gaseous HfBr(NMe2)2 (name: bromobis(dimethylamido)hafnium) was studied in G0W0@ωB97X-D3(BJ)//ωB97X-D3(BJ) (remark: not checked against measurements), where its binding energy of occupied level 1 (counted from the highest, with levels of like energy grouped) equals 6.2 eV, its binding energy of occupied level 2 (counted from the highest, with levels of like energy grouped) equals 8.7 eV, its binding energy of occupied level 3 (counted from the highest, with levels of like energy grouped) equals 8.9 eV, its binding energy of occupied level 4 (counted from the highest, with levels of like energy grouped) equals 10.2 eV, its binding energy of occupied level 5 (counted from the highest, with levels of like energy grouped) equals 10.4 eV and its binding energy of occupied level 6 (counted from the highest, with levels of like energy grouped) equals 11.1 eV.
gaseous ZrF3(NMe2) (name: (dimethylamido)trifluorozirconium) was studied in G0W0@ωB97X-D3(BJ)//ωB97X-D3(BJ) (remark: not checked against measurements), where its binding energy of occupied level 1 (counted from the highest, with levels of like energy grouped) equals 9.4 eV, its binding energy of occupied level 2 (counted from the highest, with levels of like energy grouped) equals 12.0 eV, its binding energy of occupied level 3 (counted from the highest, with levels of like energy grouped) equals 13.8 eV, its binding energy of occupied level 4 (counted from the highest, with levels of like energy grouped) equals 14.4 eV, its binding energy of occupied level 5 (counted from the highest, with levels of like energy grouped) equals 14.5 eV and its binding energy of occupied level 6 (counted from the highest, with levels of like energy grouped) equals 14.6 eV.
Within G0W0@ωB97X-D3(BJ)//ωB97X-D3(BJ), gaseous GaMeCl2 (name: dichloro(methyl)gallium) is found to have a binding energy of occupied level 1 (counted from the highest, with levels of like energy grouped) of 11.3 eV.
Within G0W0@ωB97X-D3(BJ)//ωB97X-D3(BJ), gaseous GeMe3(NiPr2) (name: (diisopropylamino)trimethylgermane) is found to have a binding energy of occupied level 1 (counted from the highest, with levels of like energy grouped) of 7.7 eV, a binding energy of occupied level 2 (counted from the highest, with levels of like energy grouped) of 10.5 eV, a binding energy of occupied level 3 (counted from the highest, with levels of like energy grouped) of 11.6 eV, a binding energy of occupied level 4 (counted from the highest, with levels of like energy grouped) of 11.9 eV, a binding energy of occupied level 5 (counted from the highest, with levels of like energy grouped) of 12.4 eV and a binding energy of occupied level 6 (counted from the highest, with levels of like energy grouped) of 12.7 eV.
Within G0W0@ωB97X-D3(BJ)//ωB97X-D3(BJ), gaseous MoOClI (name: chloroiodooxomolybdenum) (remark: not checked against measurements) is found to have a binding energy of occupied level 1 (counted from the highest, with levels of like energy grouped) of 9.1 eV, a binding energy of occupied level 2 (counted from the highest, with levels of like energy grouped) of 9.9 eV, a binding energy of occupied level 3 (counted from the highest, with levels of like energy grouped) of 10.3 eV, a binding energy of occupied level 4 (counted from the highest, with levels of like energy grouped) of 10.4 eV, a binding energy of occupied level 5 (counted from the highest, with levels of like energy grouped) of 11.2 eV and a binding energy of occupied level 6 (counted from the highest, with levels of like energy grouped) of 11.4 eV.
Within G0W0@ωB97X-D3(BJ)//ωB97X-D3(BJ), gaseous Nb(NEt2)2 (name: bis(diethylamido)niobium) (remark: not checked against measurements) is found to have a binding energy of occupied level 1 (counted from the highest, with levels of like energy grouped) of 5.9 eV, a binding energy of occupied level 2 (counted from the highest, with levels of like energy grouped) of 6.1 eV, a binding energy of occupied level 3 (counted from the highest, with levels of like energy grouped) of 6.2 eV, a binding energy of occupied level 4 (counted from the highest, with levels of like energy grouped) of 7.9 eV, a binding energy of occupied level 5 (counted from the highest, with levels of like energy grouped) of 8.5 eV and a binding energy of occupied level 6 (counted from the highest, with levels of like energy grouped) of 10.6 eV.
Within G0W0@ωB97X-D3(BJ)//ωB97X-D3(BJ), gaseous (SiH3)2O (name: disiloxane) is found to have a binding energy of occupied level 1 (counted from the highest, with levels of like energy grouped) of 11.7 eV, a binding energy of occupied level 2 (counted from the highest, with levels of like energy grouped) of 12.9 eV, a binding energy of occupied level 3 (counted from the highest, with levels of like energy grouped) of 14.7 eV, a binding energy of occupied level 4 (counted from the highest, with levels of like energy grouped) of 15.2 eV, a binding energy of occupied level 5 (counted from the highest, with levels of like energy grouped) of 17.6 eV and a binding energy of occupied level 6 (counted from the highest, with levels of like energy grouped) of 19.8 eV.
gaseous IrClBr (name: bromochloroiridium) was studied in G0W0@ωB97X-D3(BJ)//ωB97X-D3(BJ) (remark: not checked against measurements), where its binding energy of occupied level 1 (counted from the highest, with levels of like energy grouped) equals 9.8 eV, its binding energy of occupied level 2 (counted from the highest, with levels of like energy grouped) equals 10.3 eV, its binding energy of occupied level 3 (counted from the highest, with levels of like energy grouped) equals 10.6 eV, its binding energy of occupied level 4 (counted from the highest, with levels of like energy grouped) equals 10.9 eV, its binding energy of occupied level 5 (counted from the highest, with levels of like energy grouped) equals 11.3 eV and its binding energy of occupied level 6 (counted from the highest, with levels of like energy grouped) equals 12.0 eV.